DFT results

With LDA+SOC, we obtain for AgKGeCl6 (#216) an average electron effective mass of 0.48 m_0.
Calculations on GaNi2Zn (#123) with PBEsol yield a formation enthalpy of -0.35 eV atom⁻¹.
With TPSS, we obtain for Pd3TeS3Se2 (#8) a calculated band gap E_g of 0.00 eV.
With PBEsol, we obtain for GaAl4As5 (Imm2) a longitudinal sound velocity v_l (polycrystalline) of 5.582 km s⁻¹, a v_t (polycrystal) of 3.162 km s⁻¹ and a Debye temperature from elastic constants of 369.1 K.